Simulation summary

Calculations on interstitial H in amorphous InGaZnO4 (cooling rate of 3 × 10¹² K/s) (charge -1, hydroxyl O bonded to Zn at 2.07 Å and In at 2.23 and 2.47 Å, next O at 2.27 Å from H) with r²SCAN (remark: a learned potential made the glass; this method's wavenumbers just missed their lab check) yield a harmonic O–H bond-stretching wavenumber of 3610 1/cm, a d_O-H of 0.974 Å and a Bader net charge on hydrogen of 0.57 e.